DFT-LDA gives (Y, Al) co-substituted perovskite CaTiO3 (6 Y on Ca sites and 6 Al on Ti sites per 8 formula units) (one quasi-random cell, stress-free, space group Pm, pseudocubic axes a ≤ b ≤ c) (remark: the same calculation in PBEsol on the r2SCAN+rVV10 structure missed its lab check) an electronic dielectric constant along a of 4.56, a high-frequency relative permittivity ε_∞ in the b direction of 4.60 and a high-frequency relative permittivity parallel to the c axis of 4.51.
PBEsol on r2SCAN+rVV10 geometries predicts that the perovskite modification of BaTiO3 ((110) film clamped to the lattice of SrRuO3, space group Amm2, pseudocubic axes a ≤ b) (remark: this method missed its lab check) has an electronic dielectric constant along a of 5.98, a high-frequency relative permittivity ε_∞ in the b direction of 5.99 and a high-frequency relative permittivity parallel to the c axis of 6.41.
GGA-PBEsol gives the anatase phase of TiO2 ((100) film at +1% biaxial strain, space group Imma, the ideal anatase cell's axes) (remark: the same calculation in PBEsol on the r2SCAN+rVV10 structure missed its lab check) an electronic dielectric constant along a of 6.96, a high-frequency relative permittivity ε_∞ in the b direction of 6.74 and a high-frequency relative permittivity parallel to the c axis of 6.28.
DFT-LDA predicts that rutile TiO2 with 2 Al for Ti and 1 O vacancy in 8 formula units (lowest arrangement found, (101) film clamped to the lattice of MoO2, space group P1, the ideal rutile cell's axes) (remark: the same calculation in PBEsol on the r2SCAN+rVV10 structure missed its lab check) has an electronic dielectric constant along a of 5.07, a high-frequency relative permittivity ε_∞ in the b direction of 5.30 and a high-frequency relative permittivity parallel to the c axis of 6.38.
DFT-LDA predicts that (Ga, F) co-substituted perovskite SrHfO3 (1 Ga on Hf sites and 1 F on O sites per 8 formula units) (lowest arrangement found, stress-free, space group P1, pseudocubic axes a ≤ b ≤ c) (remark: the same calculation in PBEsol on the r2SCAN+rVV10 structure missed its lab check) has an electronic dielectric constant along a of 4.38, a high-frequency relative permittivity ε_∞ in the b direction of 4.39 and a high-frequency relative permittivity parallel to the c axis of 4.30.
GGA-PBEsol predicts that anatase TiO2:Zr (1 Zr_Ti per 8 f.u.) ((101) film at -2% biaxial strain, space group Cm, the ideal anatase cell's axes) (remark: the same calculation in PBEsol on the r2SCAN+rVV10 structure missed its lab check) has an electronic dielectric constant along a of 6.29, a high-frequency relative permittivity ε_∞ in the b direction of 6.66 and a high-frequency relative permittivity parallel to the c axis of 5.87.
GGA-PBEsol gives (Na, F) co-substituted perovskite SrTiO3 (1 Na on Sr sites and 1 F on O sites per 4 formula units) (lowest arrangement found, stress-free, space group Cm, pseudocubic axes a ≤ b ≤ c) (remark: the same calculation in PBEsol on the r2SCAN+rVV10 structure missed its lab check; its symmetry isn't settled) an electronic dielectric constant along a of 5.78, a high-frequency relative permittivity ε_∞ in the b direction of 5.40 and a high-frequency relative permittivity parallel to the c axis of 5.73.
DFT-LDA gives rutile TiO2 with 2 Al_Ti and 1 V_O per 8-f.u. cell (lowest arrangement found, (001) film at -2% biaxial strain, space group Cm, the ideal rutile cell's axes a ≤ b) (remark: the same calculation in PBEsol on the r2SCAN+rVV10 structure missed its lab check) an electronic dielectric constant along a of 5.77, a high-frequency relative permittivity ε_∞ in the b direction of 5.77 and a high-frequency relative permittivity parallel to the c axis of 6.57.
r2SCAN+rVV10 gives Pb-alloyed RP Sr3Ti2O7 (1 Sr → Pb per 2 f.u.) (stress-free, space group P1, the ideal Ruddlesden-Popper cell's axes a ≤ b) (remark: not checked against measurements; from finite fields, so perhaps 2-3% low) an electronic dielectric constant along a of 5.38, a high-frequency relative permittivity ε_∞ in the b direction of 5.33 and a high-frequency relative permittivity parallel to the c axis of 5.19.
GGA-PBEsol gives rutile TiO2–SnO2 with (101) superlattice ordering (1 and 1 cation planes in turn, stress-free, space group Pc, the ideal rutile cell's axes) (remark: the same calculation in PBEsol on the r2SCAN+rVV10 structure missed its lab check) an electronic dielectric constant along a of 5.42, a high-frequency relative permittivity ε_∞ in the b direction of 5.59 and a high-frequency relative permittivity parallel to the c axis of 6.29.
PBEsol on r2SCAN+rVV10 geometries gives the perovskite modification of SrTiO3 ((110) film at +3% biaxial strain, space group Cc, pseudocubic axes a ≤ b) (remark: this method missed its lab check) an electronic dielectric constant along a of 5.88, a high-frequency relative permittivity ε_∞ in the b direction of 5.88 and a high-frequency relative permittivity parallel to the c axis of 5.54.
GGA-PBEsol gives the anatase phase of TiO2 ((001) film strained 50% of the way to the lattice of SrVO3, space group I41/amd, the ideal anatase cell's axes a ≤ b) (remark: the same calculation in PBEsol on the r2SCAN+rVV10 structure missed its lab check) an electronic dielectric constant along a of 6.87, a high-frequency relative permittivity ε_∞ in the b direction of 6.87 and a high-frequency relative permittivity parallel to the c axis of 6.32.
GGA-PBEsol predicts that anatase TiO2 co-doped with 2 In substituting for Ti and 2 interstitial H per 8 formula units (lowest arrangement found, stress-free, space group P1, the ideal anatase cell's axes a ≤ b) (remark: the same calculation in PBEsol on the r2SCAN+rVV10 structure missed its lab check) has an electronic dielectric constant along a of 5.64, a high-frequency relative permittivity ε_∞ in the b direction of 5.94 and a high-frequency relative permittivity parallel to the c axis of 5.29.
DFT-LDA predicts that Zr-doped SrTiO3 perovskite (1 Zr replacing Ti per 4 f.u.) (stress-free, space group P1, pseudocubic axes a ≤ b ≤ c) (remark: the same calculation in PBEsol on the r2SCAN+rVV10 structure missed its lab check) has an electronic dielectric constant along a of 5.75, a high-frequency relative permittivity ε_∞ in the b direction of 5.74 and a high-frequency relative permittivity parallel to the c axis of 5.59.
DFT-LDA predicts that rutile TiO2 with 1 Mg for Ti and 2 F for O in 16 formula units (lowest arrangement found, stress-free, space group C2/m, the ideal rutile cell's axes a ≤ b) (remark: the same calculation in PBEsol on the r2SCAN+rVV10 structure missed its lab check) has an electronic dielectric constant along a of 6.65, a high-frequency relative permittivity ε_∞ in the b direction of 6.65 and a high-frequency relative permittivity parallel to the c axis of 8.05.
DFT-LDA predicts that a rutile TiO2 supercell (8 formula units) containing 2 interstitial Li plus 2 Ga substituting for Ti (lowest arrangement found, stress-free, space group C2, the ideal rutile cell's axes a ≤ b) (remark: the same calculation in PBEsol on the r2SCAN+rVV10 structure missed its lab check; functionals give different forms of the rutile cell) has an electronic dielectric constant along a of 5.84, a high-frequency relative permittivity ε_∞ in the b direction of 5.92 and a high-frequency relative permittivity parallel to the c axis of 6.88.
DFT-LDA gives Zr-doped SrTiO3 perovskite (1 Zr replacing Ti per 4 f.u.) ((001) film clamped to the lattice of LaNiO3, space group P4, pseudocubic axes a ≤ b) (remark: the same calculation in PBEsol on the r2SCAN+rVV10 structure missed its lab check; for one orientation of the dopants) an electronic dielectric constant along a of 5.78, a high-frequency relative permittivity ε_∞ in the b direction of 5.78 and a high-frequency relative permittivity parallel to the c axis of 5.34.
GGA-PBEsol predicts that perovskite SrTiO3 with 1 Y for Ti and 1 Nb for Ti in 4 formula units (lowest arrangement found, stress-free, space group P1, pseudocubic axes a ≤ b ≤ c) (remark: the same calculation in PBEsol on the r2SCAN+rVV10 structure missed its lab check) has an electronic dielectric constant along a of 5.03, a high-frequency relative permittivity ε_∞ in the b direction of 5.04 and a high-frequency relative permittivity parallel to the c axis of 5.04.
PBEsol on r2SCAN+rVV10 geometries gives perovskite SrTiO3 containing 1 Sr vacancy and 2 interstitial H per 4 formula units (lowest arrangement found, stress-free, space group Cm, pseudocubic axes a ≤ b ≤ c) (remark: this method missed its lab check) an electronic dielectric constant along a of 5.89, a high-frequency relative permittivity ε_∞ in the b direction of 5.44 and a high-frequency relative permittivity parallel to the c axis of 4.99.
DFT-LDA gives rutile TiO2 with 2 Al_Ti and 1 V_O per 16-f.u. cell (lowest arrangement found, (100) film at -1% biaxial strain, space group Cm, the ideal rutile cell's axes) (remark: the same calculation in PBEsol on the r2SCAN+rVV10 structure missed its lab check; the rutile cell can't hold a distortion that may lower it) an electronic dielectric constant along a of 6.30, a high-frequency relative permittivity ε_∞ in the b direction of 6.17 and a high-frequency relative permittivity parallel to the c axis of 7.68.
GGA-PBEsol gives a (100) superlattice of rutile TiO2 and SiO2 (1 and 1 cation planes in turn, stress-free, space group Cmmm, the ideal rutile cell's axes) (remark: the same calculation in PBEsol on the r2SCAN+rVV10 structure missed its lab check) an electronic dielectric constant along a of 5.27, a high-frequency relative permittivity ε_∞ in the b direction of 5.27 and a high-frequency relative permittivity parallel to the c axis of 6.56.
GGA-PBEsol predicts that Ruddlesden-Popper Ba2ZrO4 ((001) film at +2% biaxial strain, space group P42/ncm, the ideal Ruddlesden-Popper cell's axes a ≤ b) (remark: the same calculation in PBEsol on the r2SCAN+rVV10 structure missed its lab check) has an electronic dielectric constant along a of 4.48, a high-frequency relative permittivity ε_∞ in the b direction of 4.48 and a high-frequency relative permittivity parallel to the c axis of 4.62.
PBEsol on r2SCAN+rVV10 geometries predicts that anatase TiO2 co-doped with 1 Gd on Ti and 1 F on O sites per 8 formula units (lowest arrangement found, stress-free, space group Cm, the ideal anatase cell's axes a ≤ b) (remark: this method missed its lab check) has an electronic dielectric constant along a of 5.74, a high-frequency relative permittivity ε_∞ in the b direction of 6.26 and a high-frequency relative permittivity parallel to the c axis of 5.67.
GGA-PBEsol predicts that the perovskite modification of SrSnO3 ((110) film at +2% biaxial strain, space group Pnma, pseudocubic axes a ≤ b) (remark: the same calculation in PBEsol on the r2SCAN+rVV10 structure missed its lab check) has an electronic dielectric constant along a of 4.60, a high-frequency relative permittivity ε_∞ in the b direction of 4.60 and a high-frequency relative permittivity parallel to the c axis of 4.62.